Computed values

| formula | symmetry | system | method | remark | result |
|---|---|---|---|---|---|
| NaCl-type barium monoxide | - | under an applied pressure of 1 GPa | PET-OMat-S (machine-learned potential) | - | atomic volume 22 A^3/atom |
| trigonal RbPtO6Cl | P312 | ε_[0001] = -0.5%, uniaxial | PBEsol | without LO-TO splitting | top zone-centre optical mode 727 cm⁻¹ |
| monoclinic InAlBAs3 | Cm | - | PET-MAD-S 1.6 (machine-learned potential) | - | Debye temperature derived from elastic moduli 366.2 K |
| W2IrCu | Fmmm | - | r²SCAN | - | DOS within ~0.4 eV of EF 0.883 states/eV per atom |
| monoclinic AlIn3S2Se4 | Cm | - | r²SCAN | - | CBM effective mass 0.27 mₑ |
| rhombohedral LiNi2IO6 | R3 | - | CAM-B3LYP | - | net magnetization 0.0 Bohr magnetons per atom |
| Pd3CuAg2 | P-3m1 | - | HISS | - | computed VBM–CBM gap 0.0 eV |
| CdZrZn2 | P4/mmm | - | PBEsol | - | formation enthalpy -0.2 eV/atom |
| orthorhombic Mg2ZnCdPt2O8 | Imm2 | uniaxial ε_[010] = +1%, ε⊥ = 0 | DD-RSH-CAM | - | computed smallest valence-to-conduction band gap at the same k-point 3.977 eV |
| rhombohedral cesium rubidium tin oxide (CsRbSn2O3) | R-3m | ε_biax = -1.6% in the (10-10) plane | LDA | - | atomic volume 23 A^3/atom |
| orthorhombic Ba4Pd4Te3Se | Imm2 | ε_biax = +2% in the (010) plane | PET-OMat-S (machine-learned potential) | - | energy difference ΔE with respect to the unstrained lattice 8.600 meV per atom; average in-plane normal stress (+ tensile, − compressive) 2.268 GPa |
| tetragonal Ba2SrAu intermetallic | P4/mmm | - | r²SCAN | - | formation enthalpy -0.4 eV/atom |
| tetragonal LaSc2In intermetallic | P4/mmm | - | PBEsol | without LO-TO splitting | top zone-centre optical mode 193 cm⁻¹ |
| orthorhombic STe2 | Fmmm | - | optB88-vdW | doubtful | DOS within ~0.4 eV of EF 0.535 states/eV per atom |
| Ti3Ga | Pmmn | - | LDA (VWN) | - | DOS within ~0.2 eV of EF 0.963 states/eV per atom |
| trigonal AlGa3Se4F4 | P3m1 | - | PBEsol+D3 | - | reciprocal of the direction-averaged inverse hole effective mass 0.493 mₑ |
| monoclinic AgAl2Te3I | Cm | - | SCAN0 | - | computed VBM–CBM gap 2.9 eV |
| trigonal Cd2ZnSeTe2 | P3m1 | - | PBEsol | - | C13 31.35 GPa; C33 82.14 GPa; C44 14.09 GPa; Voigt-Reuss-Hill Poisson ratio ν_VRH 0.339; longitudinal wave velocity of the polycrystalline aggregate 3.471 km s⁻¹; aggregate shear-wave velocity VS 1.712 km s⁻¹ |
| trigonal Cd3Sn3S2Se4 | P-3m1 | - | r²SCAN | - | formation enthalpy -0.5 eV/atom |
| monoclinic PtNi5 intermetallic | P2/m | - | r²SCAN | - | atomic volume 11 A^3/atom |
| orthorhombic La3TlIn intermetallic | Imm2 | - | HSE06 | - | atomic volume 33 A^3/atom |
| Cs2AgRhF6 | Fm-3m | - | PBEsol | - | bulk modulus 52 GPa |
| tetragonal magnesium zinc sulfide (MgZnS2) | P-4m2 | - | RPA@r2SCAN | - | relative energy vs. the R3m polymorph 0.36 meV per atom |
| SnBiO2I | I4mm | - | LDA | doubtful | reciprocal of the direction-averaged inverse hole effective mass 1.469 mₑ |